Calculated properties

[r2SCAN] VFeRuGe (F-43m): site magnetic moment (max.) = 2.24 μB, magnetic polarization J = 0.00 T, absolute DOS spin polarization at E_F = 0.00 %, magnetic energy difference ΔE = E_other − E_FM (lowest-energy other order) = -198 meV per magnetic atom